Computed values

According to HSE12s, hexagonal Zr$_3$Pt$_2$AuAl$_3$ (space group P-62m, No. 189) has a mean density of states in a window of roughly ±0.2 eV centred on E$_F$ of 0.385 states/eV per atom.
At the PBEsol level, a (0001)-oriented surface of trigonal Ir$_2$Rh (space group P-3m1, No. 164) (6.6 Å thick film) shows a surface energy γ of 2.6 J/m².
At the optB88-vdW level, trigonal TaMo$_3$S$_7$Te (space group P3m1, No. 156) shows a mean density of states in a window of roughly ±0.4 eV centred on E$_F$ of 0.232 states/eV per atom.
According to PBEsol, the (110) surface of HfAlC2 (space group P4/mmm) (11.3 Å film) has a workfunction of 4.3 eV.
According to PBEsol, trigonal SrMgPt$_2$Si$_2$ (space group P-3m1, No. 164) has a mean density of states in a window of roughly ±0.4 eV centred on E$_F$ of 0.400 states/eV per atom.
According to HSE06, rhombohedral YSbO$_3$ (space group R3m, No. 160) has a V/N of 18 Å^3/atom.
At the r2SCAN level, a neutral In-on-Se antisite in tetragonal In$_4$Sb$_3$Se (space group I-42m, No. 121) (32-atom simulation cell) shows an average outward breathing displacement of the defect's nearest neighbours of -0.069 Å and a maximum atomic displacement in the host lattice of 0.221 Å.
At the PBEsol+DMFT level, the (100) surface of Hf4Fe (space group I4/m) (11.5 Å film) shows a max. long-lived d moment (PM state) of 0.383 Bohr magnetons, a maximum short-time (τ = 0) d-shell moment of 1.733 Bohr magnetons and a m*/m$_{band}$ of 1.122.